Calculated properties

Sc4GaN3 (space group P63/mmc) | hybrid DFT (HSE06) | density of states within about 0.4 eV of the Fermi energy 0.175 states/eV per atom
LaRhAl11 (space group P-1), neutral Al monovacancy (V_Al) (next to 8 Al and 2 Rh), 26-atom host supercell | DFT (r2SCAN) | density of states within about 0.4 eV of the Fermi energy 0.374 states/eV per atom
Zr3Cu5 (space group P4/mmm) | DFT (r2SCAN) | density of states within about 0.4 eV of the Fermi energy 0.621 states/eV per atom
L12 PdCu3 (space group Pm-3m) | DFT (LDA) | density of states within about 0.4 eV of the Fermi energy 0.365 states/eV per atom
Ti3Nb13 (space group Amm2), Hf substitutional on Nb (Hf_Nb) (site 2 of 7), 7.69% Hf doping | optB86b-vdW | density of states within about 0.4 eV of the Fermi energy 1.527 states/eV per atom
PdNb2Se6 (space group C2/m) | rVV10 | density of states within about 0.4 eV of the Fermi energy 0.250 states/eV per atom
HfNbCN (space group P3m1), neutral C monovacancy (V_C) (next to 6 Nb), 32-atom host supercell | HSEsol | density of states within about 0.4 eV of the Fermi energy 0.295 states/eV per atom
TaSn3S8 (space group C2/m) | r²SCAN+SOC | density of states within about 0.4 eV of the Fermi energy 0.164 states/eV per atom
TiTaAl4 (space group Cmcm), Sc substitutional on Ti (Sc_Ti), 1-in-6 replacement | DFT (r2SCAN) | density of states within about 0.4 eV of the Fermi energy 0.386 states/eV per atom
CaMg2LaAg4 (space group R-3m), neutral Ca monovacancy (V_Ca), 32-atom host supercell | TM | density of states within about 0.4 eV of the Fermi energy 0.581 states/eV per atom
In5GaP2Sb4 (space group P1) | r²SCAN-L | density of states within about 0.4 eV of the Fermi energy 0.055 states/eV per atom
Ru2Co3Ni2 (space group Cm) | hybrid DFT (HSE06) | density of states within about 0.4 eV of the Fermi energy 0.400 states/eV per atom | spin polarization around the Fermi energy -27.28 % | largest local spin magnetic moment μ_spin 2.268 Bohr magnetons
Ta4Ir5Zn (space group P4/mmm), neutral Zn monovacancy (V_Zn), 40-atom host supercell | r²SCAN+SOC | density of states within about 0.4 eV of the Fermi energy 0.741 states/eV per atom
cubic BaMoO3, Cd substitutional on Mo (Cd_Mo), 1-in-8 replacement | hybrid DFT (HSE06) | density of states within about 0.4 eV of the Fermi energy 0.294 states/eV per atom
Y12In3Al (space group P4/mmm) | HISS | density of states within about 0.4 eV of the Fermi energy 1.105 states/eV per atom
RbF2 (space group I4/mmm) | r²SCAN+D3(BJ)+SOC | density of states within about 0.4 eV of the Fermi energy 0.855 states/eV per atom
MgLaPtGe2 (space group I-4m2), Co substituting for Pt, 1 in 5 | hybrid DFT (HSE06) | density of states within about 0.4 eV of the Fermi energy 0.234 states/eV per atom
Ca5Si2Bi (space group Fmmm) | v2-sregTM | density of states within about 0.4 eV of the Fermi energy 0.323 states/eV per atom
Mo2CSi (space group P-6m2), vanadium substitutional on Mo, 1-in-18 replacement | DFT (PBEsol) | density of states within about 0.4 eV of the Fermi energy 0.541 states/eV per atom
Ti3Te5 (space group P-1) | DFT (PBEsol) | density of states within about 0.4 eV of the Fermi energy 0.658 states/eV per atom
PtAu3 (space group Pmm2), Ni substitutional on Au (Ni_Au) (site 1 of 3), 1-in-24 replacement | hybrid DFT (HSE06) | density of states within about 0.4 eV of the Fermi energy 0.344 states/eV per atom
Fe11BrO16 (space group Pmm2) | rMS-RPBEl | density of states within about 0.4 eV of the Fermi energy 0.491 states/eV per atom | spin polarization around the Fermi energy -53.21 % | largest local spin magnetic moment μ_spin 4.110 Bohr magnetons
delta1-molybdenum mononitride, Br substitutional on N (Br_N), 12.5% Br doping | hybrid DFT (HSE06) | density of states within about 0.4 eV of the Fermi energy 0.283 states/eV per atom
YAg5 (space group F-43m), neutral Y on the Ag site (Y_Ag) (6-fold site), 24-atom host supercell | MS1 | density of states within about 0.4 eV of the Fermi energy 0.433 states/eV per atom
MnPt8 (space group I4/mmm), neutral Mn on the Pt site (Mn_Pt) (next to 1 Mn and 11 Pt), 27-atom host supercell | DFT (LDA) | density of states within about 0.4 eV of the Fermi energy 1.155 states/eV per atom | spin polarization around the Fermi energy 29.94 % | largest local spin magnetic moment μ_spin 3.553 Bohr magnetons
Ti5Ge3 (space group P63/mcm), Lu substituting for Ti (15-fold site), 1 in 20 | DFT (PBEsol) | density of states within about 0.4 eV of the Fermi energy 0.724 states/eV per atom
Ir2AuZn3 (space group Cmmm), neutral Zn on the Ir site (Zn_Ir), 24-atom host supercell | DFT (r2SCAN) | density of states within about 0.4 eV of the Fermi energy 0.266 states/eV per atom
CaSc2In9 (space group P4/mmm), neutral Ca on the Sc site (Ca_Sc), 24-atom host supercell | r²SCAN+D3(BJ)-ATM | density of states within about 0.4 eV of the Fermi energy 0.426 states/eV per atom
Mg5InGa2 (space group C222) | DFT (PBEsol) | density of states within about 0.4 eV of the Fermi energy 0.404 states/eV per atom | E_mix (ref. In3Ga and Mg3Ga, both I4/mmm) -28.77 meV atom⁻¹
ScV3Ru4 (space group P4/mmm), Ti substituting for V (site 2 of 3), 1 in 12 | DFT (r2SCAN) | density of states within about 0.4 eV of the Fermi energy 1.081 states/eV per atom
WTiSi3C5 (space group P3m1) | r²SCAN-L | density of states within about 0.4 eV of the Fermi energy 0.304 states/eV per atom
HfCoNi4 (space group F-43m), Cu substitutional on Ni (Cu_Ni), 1-in-16 replacement | DFT (PBEsol) | density of states within about 0.4 eV of the Fermi energy 1.235 states/eV per atom | spin polarization around the Fermi energy -48.27 % | net μ_spin per cell 8.253 Bohr magnetons | largest local spin magnetic moment μ_spin 1.512 Bohr magnetons